Within r²SCAN, LaCo<sub>14</sub>B<sub>2</sub> (space group I4/mmm) is found to have a formation energy of -0.06 eV atom⁻¹.
CsFeO2 (space group Fd-3m) was studied in r²SCAN+U, where its cell volume per atom equals 19.4 Å^3/atom.
chromium(II) orthosilicate (space group P4<sub>2</sub>/mcm) (bands: r2scan) was studied in constrained RPA (on r²SCAN's bands without spin), where its partially screened Coulomb interaction U of the frontier d bands (cRPA) equals 5.4 eV, its J<sub>H</sub> (cRPA, frontier d bands) equals 0.49 eV, its cRPA U/W ratio of the frontier d bands equals 1.36 and its interionic electron-transfer cost normalised to the hopping-induced spread of the orbitals equals 2.07.
Within r²SCAN, strontium arsenide (space group R-3c) (NSP calculation) is found to have a crystal density of 3.68 g cm⁻³ and a cohesive energy per atom of 3.53 eV atom⁻¹.
Zn<sub>2</sub>WO<sub>5</sub> (space group C222<sub>1</sub>) was studied in r²SCAN, where its calculated VBM–CBM gap equals 2.72 eV.
Within r²SCAN+rVV10, Cs3Ba2SrBi3 (space group Amm2) is found to have a cell volume per atom of 47.4 Å^3/atom.
RbKBa5MgFe4W2O19 (space group P63mc) was studied in r²SCAN, where its formation energy equals -2.50 eV atom⁻¹.
Co<sub>3</sub>Ni<sub>3</sub>Cu (space group Pmma) was studied in r²SCAN, where its maximum local moment m<sub>max</sub> equals 2.04 Bohr magnetons, its magnetization equals 1.21 T, its absolute DOS spin polarization at E<sub>F</sub> equals 61 % and its energy advantage of parallel spin alignment over the best alternative arrangement equals 11 meV per magnetic atom.
Mg<sub>3</sub>VN<sub>2</sub>Se<sub>2</sub> (space group Pc) was studied in r²SCAN+rVV10, where its formation energy equals -1.28 eV atom⁻¹.
ZnHfO<sub>3</sub> (space group R3c) was studied in r²SCAN, where its net spin moment equals 0.00 Bohr magnetons per atom.
V3O4 (space group I41/amd) was studied in r²SCANh, where its net spin moment equals 0.00 Bohr magnetons per atom.
CsKSe (space group Pnma) was studied in r²SCAN, where its formation energy equals -1.32 eV atom⁻¹.
an alpha-cristobalite silica(112) slab (space group P4<sub>1</sub>2<sub>1</sub>2) was studied in r²SCAN, where its surface energy σ equals 1.71 J/m2. Measurements on SiO2 (amorphous) find a mean surface energy of 0.259 J/m² (296 K, heat of solution).
Al<sub>3</sub>CrO<sub>6</sub> (space group R-3) was studied in HSE06, where its formation energy equals -2.95 eV atom⁻¹.
Within r²SCAN, VCrAl (space group P3m1) is found to have a K<sub>0</sub> of 110 GPa.
an AlSi<sub>2</sub>C<sub>2</sub>N(10-10) slab (space group P6<sub>3</sub>mc) was studied in r²SCAN, where its surface energy σ equals 2.59 J/m2.